{"formula": "CoS", "sg": "P4/m", "xc": "r2SCAN meta-GGA", "electron mass (in the ab plane) [m_e]": 21, "electron mass (along c) [m_e]": 4.6}
{"formula": "SrCuN", "sg": "Pnma", "xc": "r2SCAN meta-GGA", "electron mass (along b) [m_e]": 0.20, "electron mass (along a) [m_e]": 0.35, "electron mass (along c) [m_e]": 0.44}
{"formula": "CsRbGa2Br8", "sg": "R-3", "xc": "r2SCAN+rVV10", "electron mass (in the ab plane) [m_e]": 0.48, "electron mass (along c) [m_e]": 0.78}
{"formula": "NaTl2AlF6", "sg": "R-3m", "xc": "r2SCAN meta-GGA", "electron mass (in the ab plane) [m_e]": 0.97, "electron mass (along c) [m_e]": 2.5}
{"formula": "KLaTiS4", "sg": "P2_1/m", "xc": "r2SCAN+rVV10", "electron mass (along b) [m_e]": 1.3, "electron mass (at 2° from c) [m_e]": 2.1, "electron mass (at 2° from the normal to the bc plane) [m_e]": 15}
{"formula": "GdBi3O4Br4", "sg": "P4mm", "xc": "r2SCAN+rVV10", "electron mass (in the ab plane) [m_e]": 0.26, "electron mass (along c) [m_e]": 32}
{"formula": "Sr2As6O11", "sg": "P1", "xc": "r2SCAN meta-GGA", "electron mass (at 19° from b) [m_e]": 1.3, "electron mass (at 15° from a) [m_e]": 3.8, "electron mass (at 10° from the normal to the ab plane) [m_e]": 17}
{"formula": "ordered GeSe0.25S0.75", "sg": "Pm", "xc": "r2SCAN+rVV10", "electron mass (along b) [m_e]": 0.19, "electron mass (at 2° from a) [m_e]": 0.46, "electron mass (at 2° from the normal to the ab plane) [m_e]": 5.9}
{"formula": "RbNa2BiCl6", "sg": "R3", "xc": "r2SCAN+rVV10", "electron mass (in the ab plane) [m_e]": 1.2, "electron mass (along c) [m_e]": 2.0}
{"formula": "ZnNiF6", "sg": "R-3", "xc": "r2SCAN+U", "electron mass (in the ab plane) [m_e]": 5.5, "electron mass (along c) [m_e]": 2.7}
{"formula": "Li4ZnSeO6", "sg": "C2", "xc": "r2SCAN meta-GGA", "electron mass (at 2° from [101]) [m_e]": 0.57, "electron mass (along b) [m_e]": 0.71, "electron mass (at 2° from [10−1]) [m_e]": 0.95}
{"formula": "CsFeF3", "sg": "Cmmm", "xc": "r2SCAN+U", "electron mass (along a) [m_e]": 14}
{"formula": "anti-Ruddlesden-Popper Ca4Sb2O", "sg": "I4/mmm", "xc": "r2SCAN+rVV10", "electron mass (in the ab plane) [m_e]": 0.19, "electron mass (along c) [m_e]": 1.1}
{"formula": "RbKPdCl4", "sg": "Pmmm", "xc": "r2SCAN+rVV10", "electron mass (along b) [m_e]": 0.73, "electron mass (along c) [m_e]": 0.91, "electron mass (along a) [m_e]": 9.8}
{"formula": "RbMg4Bi2Sb", "sg": "P4/mmm", "xc": "r2SCAN+rVV10", "electron mass (in the ab plane) [m_e]": 0.32, "electron mass (along c) [m_e]": 0.61}
{"formula": "GeV4S8", "sg": "I-4m2", "xc": "r2SCAN meta-GGA", "electron mass (in the ab plane) [m_e]": 0.90, "electron mass (along c) [m_e]": 0.99}
{"formula": "C6H5O2N", "sg": "P-1", "xc": "r2SCAN+rVV10", "electron mass (at 6° from c) [m_e]": 1.7, "electron mass (at 23° from the normal to the ac plane) [m_e]": 6.1}
{"formula": "Tl2PbZrSe4", "sg": "C2/c", "xc": "r2SCAN+rVV10", "electron mass (at 31° from a) [m_e]": 0.25, "electron mass (along b) [m_e]": 0.35, "electron mass (at 31° from the normal to the ab plane) [m_e]": 0.56}
{"formula": "C9H20N4", "sg": "Cmc2_1", "xc": "r2SCAN+rVV10", "electron mass (along a) [m_e]": 1.8, "electron mass (along c) [m_e]": 3.7, "electron mass (along b) [m_e]": 8.1}
{"formula": "Mg2Fe7O12", "sg": "C2/c", "xc": "r2SCAN+U", "electron mass (along b) [m_e]": 5.6, "electron mass (at 8° from [10−1]) [m_e]": 9.4, "electron mass (at 19° from [101]) [m_e]": 13}
{"formula": "C6H6CoN8O4", "sg": "C2/c", "xc": "r2SCAN+rVV10", "electron mass (at 6° from c) [m_e]": 7.8}
{"formula": "ordered Ga1.5Al0.5Br3", "sg": "Cmc2_1", "xc": "r2SCAN+rVV10", "electron mass (along b) [m_e]": 0.79, "electron mass (along a) [m_e]": 0.99, "electron mass (along c) [m_e]": 1.4}
{"formula": "AgBiTe2", "sg": "Pnma", "xc": "r2SCAN+rVV10", "electron mass (along b) [m_e]": 0.088, "electron mass (along a) [m_e]": 0.12, "electron mass (along c) [m_e]": 0.73}
{"formula": "AgAuS3", "sg": "P2_1/c", "xc": "r2SCAN meta-GGA", "electron mass (at 5° from c) [m_e]": 0.32, "electron mass (along b) [m_e]": 0.82, "electron mass (at 5° from the normal to the bc plane) [m_e]": 2.2}